Simulation summary

Compound & Space group & Case & Theory & Result \\
\hline
RhIrCa2N2 & Pmmm & using the Sr2IrRhN2 cell parameters & DFT-PBEsol & calculated band-gap energy 0.0 eV \\
Ru2YLaSi2 & P4mm & - & rev-vdW-DF2 & atomic volume 20 Å³/atom \\